DFT results

With r2SCAN+rVV10, we obtain for the reaction C8H17S* + H2O → OctSH + OH* at a full inhibitor layer of 1-octanethiol (bound by OctSH + OH* → C8H17S* + H2O; 4.2 per nm²) on amorphous HfO2 with 6.7 OH per nm² (1.19 nm² cell) (remark: one patch of a glass that a learned potential made) a H–S separation at the saddle point for the bond that forms of 1.52 Å, an O–Hf separation at the saddle point for the bond that forms of 3.12 Å, an O–H separation at the saddle point for the bond that breaks of 1.47 Å, a S–Hf separation at the saddle point for the bond that breaks of 2.65 Å, a lower bound on the imaginary frequency of the transition state of 574 cm^-1 and a ΔE_ZPE of the transition state with respect to the isolated reactants of -0.04 eV. Calculations on the reaction Si-H* + Hf(MeCp)2Me(OMe) → Si-OMe* + HfH(MeCp)2Me (Hf(MeCp)2Me(OMe) = methoxo(methyl)bis(methylcyclopentadienyl)hafnium) on α-cristobalite SiO2(101) with 4.9 Si-H per nm² (1.63 nm² cell, gas at 10 Pa) with transition-state theory on optB88-vdW//r2SCAN+rVV10 (remark: r2SCAN+rVV10 missed its lab check on sticking probabilities; a lower path may exist) yield an Arrhenius activation energy of the reaction from the adsorbed state at 250 °C of 1.22 eV, a decadic logarithm of the rate coefficient in s⁻¹ for reaction out of the adsorbed state at 250 °C of -1.8, a log10 k_r (reverse reaction, k_r in s⁻¹) at 250 °C of 2.4 and a base-10 logarithm of the reactive sticking coefficient, 250 °C of -12.9. With transition-state theory on rev-vdW-DF2//r2SCAN+rVV10, we obtain for MoCl5 adsorbed on a full inhibitor layer of octylphosphonic acid (bound by OctPO3H2 → PC8H18O3* + ½ H2; 5.0 per nm²) on clean (100) surface of TiN (A = 1.78 nm² per cell) (remark: not checked against measurements; the adsorbed precursor is ionized, so this holds only at about one per cell; with estimated vibrations) an E_a(molecular desorption, 400 °C) in the Arrhenius rate law of 0.73 eV, a log10 of the molecular desorption rate constant in s⁻¹ at 250 °C of 9.8, a log10 of the molecular desorption rate constant in s⁻¹ at 400 °C of 11.4 and a log10 of the molecular desorption rate constant in s⁻¹ at 550 °C of 12.4. Calculations on the reaction Ru(EtCp)2 → Ru(EtCp)* + EtCp* (Ru(EtCp)2 = bis(ethylcyclopentadienyl)ruthenium) at a full inhibitor layer of imidazole (bound by imidazole → C3H3N2* + ½ H2; 6.1 per nm²) on bare Cu(111) surface (A = 1.48 nm² per cell) with rev-vdW-DF2//r2SCAN+rVV10 (remark: not checked against measurements; a surface atom is drawn up, over an unknown barrier; from a constrained structure, not a true saddle) yield a transition-state energy relative to the separated reactants of 3.92 eV and an E_a from the adsorbed state of 4.51 eV. With r2SCAN+rVV10, we obtain for the reaction Hf(NMe2)4 → C8H23HfN4* + H* (by C-H scission; Hf(NMe2)4 = tetrakis(dimethylamido)hafnium) at a full inhibitor layer of 1-octanethiol (bound by OctSH → C8H17S* + ½ H2; 5.7 per nm²), less one molecule per cell, on bare Ru(0001) surface (A = 1.57 nm² per cell) (remark: not checked against measurements; from a constrained structure, not a true saddle; the reference layer relaxed to a lower form) a transition-state energy relative to the separated reactants of 2.39 eV, an E_a from the adsorbed state of 3.01 eV and a shift of the transition-state energy by the inhibitor, inhibited less uninhibited surface, each at its best site of 5.96 eV. Calculations on the reaction [C4H9S]* + SiH2I2 → I* + [C4H9S]SiH2I at a full inhibitor layer of butanethiol (bound by BuSH → C4H9S* + ½ H2; 6.1 per nm²) on bare W(110) (1.48 nm² cell) with rev-vdW-DF2//r2SCAN+rVV10 (remark: not checked against measurements) yield a ΔE_rxn (separated reactants → separated products) of 0.37 eV. With transition-state theory on rev-vdW-DF2//r2SCAN+rVV10, we obtain for the reaction Al(iBu)3 → C12H26Al* + H* (by C-H scission; Al(iBu)3 = triisobutylaluminium) at a full inhibitor layer of aniline (bound by aniline → C6H6N* + ½ H2; 2.6 per nm²) on bare Mo(110) surface (lateral cell area 1.54 nm², under 10 Pa of gas) (remark: not checked against measurements; from a constrained structure, not a true saddle; with estimated vibrations) a decadic logarithm of the rate coefficient in s⁻¹ for reaction out of the adsorbed state at 250 °C of -16.6.